When the Si-terminated La₂SiO₅(010)–Cu(001) interface is calculated with r²SCAN+rVV10 with HSE06 band edges, the E_c − E_F at the interface is 2.18 eV.

When amorphous Zr0.6Al0.4O1.8 on Ge is calculated with r²SCAN with hybrid band edges (remark: a learned potential made the glass; this method failed its lab check), the conduction-band offset ΔE_c (Zr₀.₆Al₀.₄O₁.₈ relative to Ge) is 2.466 eV and the valence-band offset ΔE_v (barrier for holes) is 2.996 eV.

We ran r²SCAN with HSE06 band edges on the Ni₂Ga₃–c-BN(110) interface (remark: this method failed its lab check) and found that its E_c − E_F at the interface is 2.56 eV and its E_F − E_v at the interface is 3.22 eV.

We ran r²SCAN+rVV10 on the LiTaO₃(10−10)–Cd(0001) interface (remark: this method failed a lab check: a work of adhesion's change between two substrates) and found that its work of separation is 0.33 J m⁻², its adhesion work (no more than twice the surface energy of the metal) is 0.33 J m⁻² and its equilibrium contact angle is 106 degrees.